Calculated properties

* an adatom of F on free-standing monolayer WSe2 (2H) under 2% biaxial tension: HSE06 (remark: not checked against measurements) E_f(q = 0), F₂ gas reference -0.43 eV